Calculated properties

optB88-vdW predicts that orthorhombic CHfN3Zr3 [Amm2, No. 38] has a calculated electronic band gap of 0.00 eV.

DFT-HSE06 gives monoclinic AlGa2O6Sc [Cm, No. 8] a calculated electronic band gap of 5.38 eV.